DFT results

According to r²SCAN, C at the Σ5 (210)[001] symmetric tilt grain boundary in fcc Ir (1.21 solute atoms per nm²) (remark: this method missed its lab check) has a solute segregation energy from its most stable site in bulk Ir to the most favourable segregation site (negative for exothermic segregation) of -1.70 eV.